{"formula": "fluorine–osmium neutral-atom pair in isolation", "case": "lowest electronic state found, head-on collision, by centre-of-mass energy", "xc": "scalar-relativistic CCSD(T)", "remark": "not checked against measurements", "classical turning point at 300 eV [Å]": 0.698}
{"formula": "vanadium–indium neutral-atom pair in isolation", "case": "lowest electronic state found, head-on collision, by centre-of-mass energy", "xc": "scalar-relativistic r²SCAN", "remark": "not checked against measurements", "classical turning point at 300 eV [Å]": 0.836, "classical turning point at 1000 eV [Å]": 0.606, "classical turning point at 3000 eV [Å]": 0.4224}
{"formula": "antimony–tantalum neutral-atom pair in isolation", "case": "lowest electronic state found, head-on collision, by centre-of-mass energy", "xc": "scalar-relativistic r²SCAN", "remark": "not checked against measurements", "classical turning point at 300 eV [Å]": 0.989, "classical turning point at 1000 eV [Å]": 0.741, "classical turning point at 3000 eV [Å]": 0.546}
{"formula": "calcium–scandium neutral-atom pair in isolation", "case": "lowest electronic state found, head-on collision, by centre-of-mass energy", "xc": "scalar-relativistic Hartree-Fock", "remark": "not checked against measurements", "classical turning point at 1000 eV [Å]": 0.4822, "classical turning point at 3000 eV [Å]": 0.3169}
{"formula": "palladium–hafnium neutral-atom pair in isolation", "case": "lowest electronic state found, head-on collision, by centre-of-mass energy", "xc": "scalar-relativistic r²SCAN", "remark": "not checked against measurements; lacks spin-orbit coupling, which matters here", "classical turning point at 1 eV [Å]": 1.770, "classical turning point at 3 eV [Å]": 1.709, "classical turning point at 10 eV [Å]": 1.577, "classical turning point at 30 eV [Å]": 1.398, "classical turning point at 100 eV [Å]": 1.162}
{"formula": "nitrogen–titanium neutral-atom pair in isolation", "case": "lowest electronic state found, head-on collision, by centre-of-mass energy", "xc": "scalar-relativistic ωB97M-V", "remark": "not checked against measurements", "classical turning point at 1000 eV [Å]": 0.3446, "classical turning point at 3000 eV [Å]": 0.2118}
{"formula": "hydrogen–niobium neutral-atom pair in isolation", "case": "lowest electronic state found, head-on collision, by centre-of-mass energy", "xc": "scalar-relativistic LDA", "remark": "not checked against measurements", "classical turning point at 1000 eV [Å]": 0.1829, "classical turning point at 3000 eV [Å]": 0.0973}
{"formula": "tin–tellurium neutral-atom pair in isolation", "case": "lowest electronic state found, head-on collision, by centre-of-mass energy", "xc": "scalar-relativistic ωB97M-V", "remark": "not checked against measurements", "classical turning point at 1000 eV [Å]": 0.736, "classical turning point at 3000 eV [Å]": 0.531}